Simulation summary

## Br2ClSc (space group P1, #1)
rev-vdW-DF2 results
remark: doubtful: it includes the strain energy of another functional's geometry
energy of formation: -2.11 eV/atom

## BeMgP4Sn2 (space group I-4, #82)
WC results
remark: doubtful: it includes the strain energy of another functional's geometry
energy of formation: -0.26 eV/atom

## K2HSI (space group P21/m)
DFT (LDA) results
energy of formation: -1.24 eV/atom

## vanadium monophosphide (VP) (space group P-6m2, #187)
RPA@r2SCAN results
energy of formation: -0.82 eV/atom
measured: VP (P63/mmc): formation enthalpy -255.2 kJ/mol (298 K, relative to red phosphorus)

## CCsFO3Sn (space group P-6m2, #187)
DFT (r2SCAN) results
energy of formation: -1.82 eV/atom

## Pt2Rh2Ti3V (space group Fmmm, #69)
DFT (PBEsol) results
remark: not the ground state; doubtful
energy of formation: -0.74 eV/atom

## BaIO6Rh (space group P312, #149)
MACE-MPA-0+D3(BJ) (machine-learned potential) results
energy of formation: -1.44 eV/atom

## MoRu2Si (space group P4/mmm, #123)
WC results
remark: doubtful: it includes the strain energy of another functional's geometry
energy of formation: -0.38 eV/atom

## TiTaHfAl5 (space group P4/mmm)
DFT (r2SCAN) results
energy of formation: -0.39 eV/atom

## La3SbBi2 (space group P-3m1)
DFT (PBEsol) results
energy of formation: -1.13 eV/atom

## Ca6S6Se2Zr (space group Fm-3m, #225)
rev-vdW-DF2 results
energy of formation: -2.14 eV/atom

## CoLa6O12 (space group R-3, #148)
DFT (r2SCAN) results
energy of formation: -3.01 eV/atom

## A-lanthanum sesquioxide
r2SCAN+rVV10 results
energy of formation: -3.74 eV/atom
measured: formation enthalpy -1793.7 kJ/mol (A-type, 298 K)

## Al4GaN2P3 (space group I-4m2, #119)
PET-OMat-S (machine-learned potential) results
energy of formation: -0.66 eV/atom

## AlGaPo4Sr (space group I222, #23)
DFT (PBEsol) results
energy of formation: -0.52 eV/atom

## ordered Sn0.875Si0.125 (space group P-43m, #215)
PET-OMat-S (machine-learned potential) results
energy of formation: 0.07 eV/atom